{"compound": "ordered PtS1.5Se0.5", "system": "platinum-site rhodium (site 3 of 3) in a sheet, substituted fraction x = 1/12", "method": "HSE06", "computed maximum bandgap in the neighbourhood of the Fermi energy [eV]": 2.223, "computed gap between the highest occupied and lowest unoccupied levels [eV]": 0.000}
{"compound": "AlAs", "space_group": "P42/mnm", "system": "Sb substituting for As, 1 in 16", "experiment": "undoped AlAs (phase not stated): band gap 2.2 eV (at 0 or 4 K)", "method": "HSE06", "computed maximum bandgap in the neighbourhood of the Fermi energy [eV]": 1.957, "computed gap between the highest occupied and lowest unoccupied levels [eV]": 1.957}
{"compound": "triclinic La2W2O9", "system": "tungsten-site bismuth (5-fold site), substituted fraction x = 1/4", "method": "HSE06", "computed maximum bandgap in the neighbourhood of the Fermi energy [eV]": 2.187, "computed gap between the highest occupied and lowest unoccupied levels [eV]": 2.187, "net spin magnetic moment per cell [μ_B]": 1, "largest local magnetic moment (spin contribution) [μ_B]": 0.626}
{"compound": "AgTlI2", "space_group": "I4/mcm", "system": "neutral I interstitial, 32-atom cell", "method": "B1WC", "computed maximum bandgap in the neighbourhood of the Fermi energy [eV]": 1.181, "computed gap between the highest occupied and lowest unoccupied levels [eV]": 1.181, "net spin magnetic moment per cell [μ_B]": 1, "largest local magnetic moment (spin contribution) [μ_B]": 0.316}
{"compound": "Al5NP4", "space_group": "I-4", "system": "neutral Al vacancy (next to 4 P), 30-atom cell", "method": "rMS-RPBEl", "remark": "doubtful", "computed maximum bandgap in the neighbourhood of the Fermi energy [eV]": 0.735}
{"compound": "Ba4Bi2O", "space_group": "P21/m, #11", "system": "neutral oxygen vacancy, 28 atoms per supercell", "method": "HSE06", "computed maximum bandgap in the neighbourhood of the Fermi energy [eV]": 0.443, "net spin magnetic moment per cell [μ_B]": 0.000, "largest local magnetic moment (spin contribution) [μ_B]": 0.000}
{"compound": "In3Al3N4P2", "space_group": "P1", "method": "HSE06", "computed maximum bandgap in the neighbourhood of the Fermi energy [eV]": 0.213, "computed gap between the highest occupied and lowest unoccupied levels [eV]": 0.213}
{"compound": "Sb2Se2Te", "space_group": "R-3m, #166", "method": "HSE06", "computed maximum bandgap in the neighbourhood of the Fermi energy [eV]": 0.826, "computed gap between the highest occupied and lowest unoccupied levels [eV]": 0.826}
{"compound": "1T-TiS2", "space_group": "P-3m1", "system": "Zn substituting for Ti, 1 in 9", "experiment": "undoped TiS2 (C6 (CdI2 type), P-3m1): optical gap 0.7 eV (298 K, near-stoichiometric, slightly Ti-rich)", "method": "HSE06", "computed maximum bandgap in the neighbourhood of the Fermi energy [eV]": 0.755, "computed gap between the highest occupied and lowest unoccupied levels [eV]": 0.000}
{"compound": "GeSi5", "space_group": "Pmm2, #25", "system": "silicon-site boron (site 3 of 7), 2.5% B substitution", "method": "HSE06", "computed maximum bandgap in the neighbourhood of the Fermi energy [eV]": 0.872, "computed gap between the highest occupied and lowest unoccupied levels [eV]": 0.000}
{"compound": "rhombohedral BaBiO3", "space_group": "R-3, #148", "system": "bismuth-site germanium (site 2 of 2), substituted fraction x = 1/6", "method": "HSE06", "computed maximum bandgap in the neighbourhood of the Fermi energy [eV]": 0.835, "computed gap between the highest occupied and lowest unoccupied levels [eV]": 0.000}
{"compound": "KPO2H2", "space_group": "C2/c", "method": "MN12-SX", "computed maximum bandgap in the neighbourhood of the Fermi energy [eV]": 6.425, "computed gap between the highest occupied and lowest unoccupied levels [eV]": 6.425}
{"compound": "MgBi2Te4", "space_group": "R-3m", "system": "neutral Bi vacancy, 28-atom cell", "method": "DSH", "computed maximum bandgap in the neighbourhood of the Fermi energy [eV]": 1.038, "computed gap between the highest occupied and lowest unoccupied levels [eV]": 0.000, "largest local magnetic moment (spin contribution) [μ_B]": 0.341}
{"compound": "FrNa2AsS4", "space_group": "I-42m", "system": "Te substituting for S, 1 in 16", "method": "PBEsol", "computed maximum bandgap in the neighbourhood of the Fermi energy [eV]": 1.631, "computed gap between the highest occupied and lowest unoccupied levels [eV]": 1.631}
{"compound": "HfZrPtS6", "space_group": "P3m1, #156", "system": "neutral sulfur vacancy (site 3 of 6), 36 atoms per supercell", "method": "r2SCAN+D3(BJ)", "remark": "doubtful: the moment doesn't fit the electron count, so bands are partly filled on this k-mesh", "computed maximum bandgap in the neighbourhood of the Fermi energy [eV]": 0.276, "computed gap between the highest occupied and lowest unoccupied levels [eV]": 0.000}
{"compound": "InGa4Al3As8", "space_group": "Pm, #6", "system": "gallium-site cadmium (site 4 of 4), substituted fraction x = 1/16", "method": "LDA", "computed maximum bandgap in the neighbourhood of the Fermi energy [eV]": 0.639, "computed gap between the highest occupied and lowest unoccupied levels [eV]": 0.000}